Calculated properties

| Crystal | Symmetry | System | Functional | Remark | Result | expt. |
|---|---|---|---|---|---|---|
| TlCaSbCl₆ | P312 | on the lattice of CsCaSbCl6 | HSE06+BSE | - | binding energy E_b of the lowest-energy direct exciton 0.970 eV; energy of the first bright exciton 3.186 eV; refractive index at λ = 589 nm from the Bethe–Salpeter equation 2.141 | - |
| C₄H₅F₃O₃ | P1̄ | at 1.5 GPa | HSE06+BSE | - | binding energy E_b of the lowest-energy direct exciton 4.023 eV; refractive index at λ = 589 nm from the Bethe–Salpeter equation 1.589 | - |
| moganite (SiO2) | C2/c | -1.6% biaxial strain in the (010) plane | HSE06+BSE | - | binding energy E_b of the lowest-energy direct exciton 1.060 eV; refractive index at λ = 589 nm from the Bethe–Salpeter equation 1.615 | unstrained SiO2 (amorphous, fused silica): refractive index 1.55 (at 200 nm); unstrained SiO2 (α-quartz, P3121): exciton binding energy 0.6 eV (single crystal, approximate, absorption edge minus first exciton peak) |
| C12H12S4 | C2/m | at 4.5 GPa | HSE06+BSE | - | binding energy E_b of the lowest-energy direct exciton 1.558 eV | - |
| C₁₀H₁₀Cl₂HgN₆O₂ | P1̄ | - | G0W0+BSE | - | binding energy E_b of the lowest-energy direct exciton 2.318 eV; refractive index at λ = 589 nm from the Bethe–Salpeter equation 1.782 | - |
| RbCdSbCl₆ | P312 | -1.2% biaxial strain in the (0001) plane | HSE06+BSE | - | binding energy E_b of the lowest-energy direct exciton 1.071 eV; energy of the first bright exciton 3.363 eV; refractive index at λ = 589 nm from the Bethe–Salpeter equation 2.044 | - |
| BPH₅Br | Cmc2₁ | - | HSE06+BSE | - | binding energy E_b of the lowest-energy direct exciton 1.732 eV; energy of the first bright exciton 4.472 eV; optical reflectivity at a wavelength of 589 nm 8.893 %; refractive index at a wavelength of 589 nm 1.850 | - |
| CH₆BF₄N₃ | R3m | - | HSE06+BSE | - | binding energy E_b of the lowest-energy direct exciton 2.103 eV; energy of the first bright exciton 5.384 eV; refractive index at λ = 589 nm from the Bethe–Salpeter equation 1.543 | - |
| AgSnGaF6 | P3 | +1.5% biaxial strain in the (0001) plane, other dimensions held | HSE06+BSE | - | binding energy E_b of the lowest-energy direct exciton 2.226 eV; energy of the first bright exciton 4.461 eV; refractive index at λ = 589 nm from the Bethe–Salpeter equation 1.895 | - |
| Sr2SnO2S2 | C2/m | - | HSE06+BSE | - | binding energy E_b of the lowest-energy direct exciton 0.717 eV; refractive index at λ = 589 nm from the Bethe–Salpeter equation 2.400 | - |
| KScC₂O₆ | R3̄ | on the lattice of KTlC2O6 | HSE06+BSE | - | binding energy E_b of the lowest-energy direct exciton 2.210 eV; energy of the first bright exciton 4.494 eV; energy at which optical absorption first reaches 10 per micrometre 4.429 eV; optical reflectivity at a wavelength of 589 nm 7.276 %; refractive index at a wavelength of 589 nm 1.739 | - |
| La₂CrAlO₆ | P4/mmm | - | HSE06+BSE | not the ground state; doubtful | binding energy E_b of the lowest-energy direct exciton 2.106 eV | - |